Simulation summary

NiTa2O6 (Pbcn) / r2SCAN+U / energy above hull: 0.0 meV/atom / density: 8.50 g/cm³ / formation energy with spin-orbit coupling: -2.791 eV/atom
Rb3KAg2Sb2 (Pm) / HSE / calculated band gap: 1.74 eV
FeGeV6 (Pm-3, cubic) / r²SCAN / plasma frequency: 2.54 eV / rms Fermi velocity: 1.76 ×10⁵ m/s / resistivity times mean free path: 14.9 ×10⁻¹⁶ Ω m²
B2CaS6Sn (R-3, rhombohedral) / r²SCAN / mean electron mass: 0.75 m_e
Pd3SrZn2 (P6/mmm, hexagonal) / r²SCAN (remark: metallic, and in good metals electrons carry most of the heat) / bulk over shear modulus: 2.14 / longitudinal sound speed: 4.55 km/s / transverse sound speed: 2.44 km/s / mean sound speed: 2.73 km/s / Debye temperature: 308 K / minimum lattice thermal conductivity: 0.76 W/(m K)
NbRh4Al5 (P4/mmm) / r²SCAN / shear modulus: 107 GPa / Young's modulus: 273 GPa / Poisson ratio: 0.27 / density: 7.64 g/cm³ / hydrostatic bulk modulus: 197 GPa / universal anisotropy index: 0.15
HfNbMn2 (P4/mmm) / r²SCAN / volume: 17.0 Å³/atom
C28H28CdCl2N8 (P-1, triclinic) / r²SCAN / r2SCAN gap without the coupling: 4.06 eV
C18H12F4MnN2O6 (P-1, triclinic) / r2SCAN+rVV10 / nearest neighbours (Mn–O): 2.17 Å
V8Al (I4/mmm) / r²SCAN / nearest neighbours (V–V): 2.51 Å / nearest neighbours (V–Al): 2.66 Å
Pd15In4Bi (P4/mmm) / r²SCAN / electrons per atom (filled shells, Pd 4d): 9.4 / band centre from the Fermi level (filled shells, Pd 4d): -2.51 eV / electrons per atom (filled shells, In 5s): 1.1 / band centre from the Fermi level (filled shells, In 5s): -5.93 eV / electrons per atom (filled shells, In 5p): 1.9 / band centre from the Fermi level (filled shells, In 5p): -3.62 eV
AcO9V3 (C222_1, orthorhombic) / r²SCAN / mean Bader basin volume (Ac): 22.3 Å³ / mean Bader basin volume (V): 7.7 Å³ / mean Bader basin volume (O): 18.6 Å³